First-principles data

crystal, symmetry, system, functional, remark, result
copper, Fm-3m, "kink site along a close-packed A-type step edge (square microfacet) on the (111) face, kinked (9 7 13) surface without reconstruction, kink separation 6.3 Å, terraces of width 8.5 Å, 6-coordinate copper atom counting bonds up to 3.03 Å", PBEsol, -, atomic shift from the bulk-truncated position perpendicular to the vicinal plane (positive toward the vacuum) -0.16 Å; average change from bulk in the lengths of bonds to neighboring atoms -2.9 %; mean energy of the filled d states (EF set to zero) -2.34 eV
nickel monoaluminide, Pm-3m, "(111)-oriented surface, Ni termination, Ni site 1.32 Å deeper than the outermost atom, 16.5 Å slab with Al-terminated back face, cleaved at a 0.83 Å interplanar gap, geometry optimized with 1×1 periodicity", r²SCAN, -, outward displacement from the ideal bulk position 0.07 Å; magnitude of the lateral shift from the unrelaxed bulk position 0.00 Å; Bader effective charge Q -1.25 e; closest Ni-Al contact 2.475 Å
ruthenium, P63/mmc, "(11-20)-oriented surface, slab thickness 16.2 Å, 1×1 surface unit cell, geometry optimized, interplanar distance at the cut 1.35 Å, uppermost Ru atom", r²SCAN, r2SCAN probably overstates the clean faces' magnetism, outward displacement from the ideal bulk position -0.09 Å; magnitude of the lateral shift from the unrelaxed bulk position 0.00 Å; Bader effective charge Q -0.02 e; nearest-neighbour Ru-Ru distance 2.6 Å; magnetic moment on the atom 0.98 Bohr magnetons
CoSi2, -, "open step along [11-2] on the (111) surface, fluorite structure, unreconstructed, terrace ending in a whole Si-Co-Si layer, one layer high, from the vicinal (132) surface with terraces 7.5 Å wide, lowest-energy edge termination in PBEsol at midway chemical potentials, whose least coordinated atom is Si with 5 neighbours, with 1 more Si atom per period than the crystal and its terraces would have, for the Si atom with 7 neighbours within 2.76 Å", PBEsol, -, atomic shift from the bulk-truncated position perpendicular to the vicinal plane (positive toward the vacuum) 0.00 Å; average change from bulk in the lengths of bonds to neighboring atoms -0.3 %
molybdenum, Im-3m, "ledge along [010] on the (100)-oriented surface, vicinal (301), 4.7 Å terraces, step height 1 ML, no reconstruction, Mo site with CN = 11 for r_cut = 3.25 Å", PBEsol, -, atomic shift from the bulk-truncated position perpendicular to the vicinal plane (positive toward the vacuum) 0.00 Å; average change from bulk in the lengths of bonds to neighboring atoms -1.0 %; mean energy of the filled d states (EF set to zero) -2.50 eV
WSi2, I4/mmm, "(101) surface, C11b structure, 17.8 Å slab, relaxed in the 1×1 cell, cut between atomic planes 0.98 Å apart, with Si outermost on both sides, for the W atom 0.96 Å below the outermost atom", r²SCAN, -, outward displacement from the ideal bulk position -0.08 Å; magnitude of the lateral shift from the unrelaxed bulk position 0.06 Å; Bader effective charge Q 0.16 e; closest W-Si contact 2.548 Å
iridium, Fm-3m, "(111)-oriented surface, slab thickness 15.5 Å, relaxed 1×1 surface cell, interlayer spacing at the cut 2.22 Å, Ir at a depth of 2.16 Å from the outermost atom", r²SCAN, -, outward displacement from the ideal bulk position 0.00 Å; magnitude of the lateral shift from the unrelaxed bulk position 0.00 Å; Bader effective charge Q 0.08 e; nearest-neighbour Ir-Ir distance 2.673 Å
magnesium oxide, Fm-3m, "(311)-oriented surface, O termination, O site 2.42 Å deeper than the outermost atom, 16.4 Å slab with Mg-terminated back face, cleaved at a 0.63 Å interplanar gap, geometry optimized with 1×1 periodicity", r²SCAN, may depend on the slab's thickness, outward displacement from the ideal bulk position 0.00 Å; magnitude of the lateral shift from the unrelaxed bulk position 0.02 Å; Bader effective charge Q -1.64 e; closest O-Mg contact 2.058 Å; magnetic moment on the atom 0.04 Bohr magnetons